First-principles data

r²SCAN run on V2CdBr6, Hf substitutional on vanadium in a sheet, 1-in-10 replacement (remark: doubtful) finished: substitution energy = 1.22 eV
vdW-DF2 run on Ba2VS4 (P21/m, No. 11) finished: density of states within about 0.4 eV of the Fermi level = 0.394 states/eV per atom, spin polarisation near the Fermi level = 93.87 %, largest spin moment on one atom = 0.893 μB